The etch step (*CH2)(*O)2SiF + HF(g) + NH3(g) → (*CH2)(*O)SiF2 + *OH + NH3(g) (HF breaking the Si-O back bond, with NH3 as the proton's relay; CH2 in place of one of the site's O neighbours) on α-cristobalite SiO₂(101) at a single-silanol coverage of 4.9 groups/nm² (periodic slab with a lateral area of 1.63 nm²) was studied in HSE06-D3(BJ)//r2SCAN+rVV10 with a ωB97M-V cluster correction (remark: r2SCAN+rVV10 missed its lab check on barriers; a lower adsorbed state, with the proton already passed, may exist), where its activation energy from the adsorbed state equals 1.03 eV.
Within dielectric-dependent range-separated hybrid r2SCAN, free-standing monolayer WSe2 (2H) under 2% biaxial compression (remark: such values missed their lab check) is found to have an absolute valence band edge energy on the vacuum scale of -5.70 eV.
Within HSE06, Ta at an interstitial site (Taᵢ) in silicon-I (charge 0, spin 1/2, about C3v symmetry, nucleus: Si with 4 Si at 2.32 to 2.48 Å and 1 Ta at 2.46 Å, 2.46 Å from the atom with the most spin, mean of 3 alike) (remark: sensitive to the k-mesh; the isotropic part lacks core polarization) is found to have an isotropic hyperfine interaction with the ²⁹Si nucleus of 6.58 MHz and a b(²⁹Si) (A∥ = a + 2b) of -0.35 MHz.
A Mg-on-Si substitution (MgSi) in β-silicon nitride (charge state 0, Cs symmetry) was studied in r2SCAN, where its average distance between the defect Mg atom and 4 neighboring N atoms equals 1.945 Å and its total magnetic moment (spin contribution) equals 2 Bohr magnetons.
F-doped Janus 2H-MoSSe monolayer, F on the Se sublattice, free-standing was studied in HSE06 (remark: a charge is only barely stable; such values missed their lab check), where its charge-state transition level (0/1-) referenced to the VBM equals 2.04 eV, its charge-state transition level (0/1-) under the CBM equals 0.06 eV and its (0/-1) transition level referenced to vacuum equals -4.03 eV.
An In atom (neighbours O at 2.04, 2.11, 2.11, 2.14 and 2.17 Å; nearest metal In at 3.10 Å; 2.07 Å from the defect) at an O vacancy (charge +2; the missing O was bonded to 3 In; nearest metals In at 2.1 Å, In at 2.1 Å, In at 2.3 Å, In at 3.5 Å and In at 3.6 Å) in amorphous-phase In₂O₃ was studied in LAK on r2SCAN geometries (remark: such values missed their lab check, which had only other elements; a learned potential made the glass; includes a lasting rearrangement of the glass), where its ¹¹⁵In NQCC (C_Q) equals 184 MHz and its asymmetry ηQ of the quadrupole coupling tensor equals 0.58.
Within r2SCAN+rVV10, wurtzite GaN with Zn on 12.5% of the cation sites and Zr on 12.5% of the cation sites (stress-free, one quasi-random Ga36Zn6Zr6N48 cell) is found to have a mean in-plane Born effective charge of Ga (plane normal to c) of 2.70 e, a mean Born effective charge of gallium parallel to the c axis of 2.82 e, a mean in-plane Born effective charge of Zr (plane normal to c) of 3.85 e, a mean Born effective charge of zirconium parallel to the c axis of 4.40 e, a mean in-plane Born effective charge of Zn (plane normal to c) of 1.92 e and a mean Born effective charge of zinc parallel to the c axis of 2.04 e.
A C atom (bonded to H, 2 C and Ru; C-C 1.43 to 1.52 Å, C-Ru 2.16 Å; one of 2 alike) of gaseous (benzene)(1,3-cyclohexadiene)ruthenium (Ru(C6H6)(chd)) (isolated molecule) was studied in r2SCAN+rVV10, where its bond length d(C-H) equals 1.09 Å.
A Zn atom (with a share of the trapped electrons; neighbours O at 1.96, 2.02 and 2.05 Å; nearest metal Ga at 2.34 Å; 2.4 Å from the defect) at interstitial H (charge -1; as a hydroxyl; nearest metals Zn at 2.4 Å, Zn at 2.5 Å, Zn at 2.6 Å, In at 2.6 Å and Ga at 2.8 Å) in amorphous-phase InGaZnO₄ was studied in HSE06 ΔSCF on r2SCAN geometries (remark: not checked against measurements; a learned potential made the glass; it may ionize in a larger cell; metals trap two of the electrons, and in HSE06 such forms are almost never as stable as charge +1; without the cell's charged background, about 0.2 eV higher per unit of positive charge), where its ΔBE(Zn 2p) relative to the Zn mean in the defect-free film equals -0.46 eV.
Within RPBE//rev-vdW-DF2, an adlayer of atomic H on Mo/N-terminated β-Mo2N(001) (1.08 nm² cell) (remark: not checked against measurements) is found to have an average formation energy per adsorbate with respect to H₂ gas, 0.9 adsorbates/nm² of -0.29 eV, an average formation energy per adsorbate with respect to H₂ gas, 3.7 adsorbates/nm² of -0.26 eV, an average formation energy per adsorbate with respect to H₂ gas, 5.6 adsorbates/nm² of -0.23 eV, an average formation energy per adsorbate with respect to H₂ gas, 7.4 adsorbates/nm² of -0.23 eV, an average formation energy per adsorbate with respect to H₂ gas, 11.1 adsorbates/nm² of -0.19 eV and an average formation energy per adsorbate with respect to H₂ gas, 13.0 adsorbates/nm² of -0.14 eV.
the gas-phase dissociation [(CuH)2]⁺ (rearranged) → CuH⁺ + CuH was studied in ωB97M-V//ωB97X-D3(BJ) (remark: not checked against measurements), where its ΔE_diss(0 K) equals 2.78 eV.
Within r2SCAN with spin–orbit coupling, Lu5Ge3 [P63/mcm] (r2SCAN structure) is found to have a ρ₀λ product along a (constant mean free path approximation) of 45.7 ×10⁻¹⁶ Ω m², a ρλ along the c axis at constant λ of 30.7 ×10⁻¹⁶ Ω m² and a constant-mean-free-path ρλ (harmonic mean over the three principal axes) of 39.3 ×10⁻¹⁶ Ω m².
the fourth transition state in the aqueous cleavage of the Si-N bond of SiF3-NHSiH3 (a cluster model of silicon nitride) by NH3 (3 further explicit waters, etchant at 1 mol/L, associative path; at this point: Si-N breaks) was studied in B3LYP-D4/C-PCM, where its Si–N distance to the leaving group equals 3.116 Å and its abs(ν_imag) equals 64 1/cm.
Within r2SCAN, an Y-on-B substitution (YB) in c-boron nitride is found to have a Bader charge on Y for defect charge state q = 0 of 1.87 e.
Within HSE06-D3(BJ)//r2SCAN+rVV10, the reaction Ge2H6(g) → GeH3* + GeH3* (dissociative adsorption; the two halves go to facing atoms of two dimer rows) at whichever two nearby dimer atoms give the lowest path (bare Ge and bare Ge) on clean Ge(001)-(2×1) under −1.5% biaxial strain (2.48 nm² slab cell) (remark: not checked against measurements) is found to have an E_ads of the unreacted molecule (negative = bound) of -0.74 eV, a product energy referenced to the separated reactants of -1.66 eV and an E_rxn at the most stable site found (product vs. separated reactants) of -2.15 eV.
Within r2SCAN, the fcc Ir(111) / 7 atomic planes of Ta-terminated WC-type TaN(0001) / fcc Ir(111) junction (stack listed bottom to top, 16:13:16 surface unit cells, maximum strain 1.8%, twist between close-packed rows of successive crystals 14° then 14°, leads twinned) (remark: an idealized interface) is found to have a bottom Ir net Bader charge per unit interface area of -7.2 e/nm², a Bader charge transfer per unit area, TaN (positive when the TaN donates electrons) of 14.3 e/nm² and a Q_Bader/A of the upper Ir of -7.2 e/nm².
The solute Mo on the (100) surface of Cu [Fm-3m] (unreconstructed, with the step along [011], on the vicinal (9 -1 1) surface with terraces 11.4 Å wide, one Mo per 7.6 Å of step, with Mo attached to the step as an adatom) was studied in r2SCAN+rVV10 on rescaled PBEsol geometries (remark: relaxed with another moment than this method's), where its magnetic moment on the Mo atom equals 3.2 Bohr magnetons.
the gas-phase dissociative ionization e⁻ + IrCp(CNMe) → Ir(CNMe)⁺ + Cp + 2 e⁻ (CNMe: methyl isocyanide) was studied in B2GP-PLYP-D3(BJ)//ωB97X-D3(BJ) (remark: not checked against measurements; a ground state's spin is unsure), where its reaction threshold energy from thermochemistry at 0 K equals 10.68 eV.
AlMe3 adsorbed on bare tetragonal SrTiO3(001), SrO-ended (non-dissociative adsorption, θ = 0.83 nm⁻²) was studied in r2SCAN+rVV10 (remark: not checked against measurements; the real surface's reconstruction is left out; counts from the monomer, though the vapour can be largely dimers), where its Ead (negative values indicate attraction to the surface) equals -3.20 eV.
Within ωB97M-V//PBE0-D3(BJ), the gas-phase reaction MnI(CO)5 → MnI(CO)4 + CO (remark: this method missed its lab check) is found to have a reaction enthalpy for bond cleavage at 298 K of 120.4 kJ mol⁻¹, a reaction Gibbs energy, ΔrG, at T = 298 K and p = 1 bar of 70 kJ mol⁻¹, a reaction Gibbs energy, ΔrG, at T = 500 K and p = 1 bar of 35 kJ mol⁻¹ and a reaction Gibbs energy, ΔrG, at T = 700 K and p = 1 bar of 1 kJ mol⁻¹.
Within r2SCAN, molybdenum [Im3̄m, No. 229] (under (112)[1̄1̄1] shear, all other stress components relaxed) is found to have a small-strain shear modulus of 135 GPa.
Within harmonic transition-state theory on optB88-vdW//rev-vdW-DF2, SiH₂I* → SiH₂* + I* on the Si-terminated CoSi₂(111) surface (remark: the same calculation in rev-vdW-DF2 missed its lab check on barriers) is found to have a log₁₀ of the forward rate constant kf (s⁻¹) at 200 °C of 11.5, a log₁₀ of the forward rate constant kf (s⁻¹) at 300 °C of 11.6, a log₁₀ of the forward rate constant kf (s⁻¹) at 400 °C of 11.7 and a log10 of the backward rate constant in site⁻¹ s⁻¹ at 300 °C and unit coverages of 8.7.
a substitutional nitrogen impurity (N_O) in amorphous Ga₂O₃ was studied in HSE06 (remark: a learned potential made the glass; not checked against measurements, and a related check on crystals missed; a single hole may be bound too weakly), where its SD of the (+1/0) CTL over sites equals 0.51 eV, its SD of the (0/-1) CTL over sites equals 0.21 eV, its standard deviation over sites of the (+1/0) transition level above the valence band maximum equals 0.53 eV and its standard deviation over sites of the (0/-1) transition level above the valence band maximum equals 0.23 eV.
A Ga atom (bonded to 4 O; 2.29 Å from the defect) at interstitial H (charge -1; as a hydroxyl; nearest metals Ga at 2.3 Å, In at 2.6 Å, In at 2.7 Å, Ga at 2.7 Å and In at 2.9 Å) in amorphous indium gallium zinc oxide with an atomic ratio of In:Ga:Zn = 2:2:1 was studied in r2SCAN (remark: such values missed their lab check; a learned potential made the glass; the structure isn't a minimum in HSE06; metals trap two of the electrons, and in HSE06 such forms are almost never as stable as charge +1), where its quadrupole interaction constant C_Q of the ⁷¹Ga nucleus equals -8.5 MHz and its asymmetry ηQ of the quadrupole coupling tensor equals 0.86.